First-principles data

We ran r2SCAN on Pd2AuSb (P4/mmm) and found that its mean Bader charge (Pd) is -0.16 e, its mean Bader charge (Au) is -0.26 e and its mean Bader charge (Sb) is 0.57 e.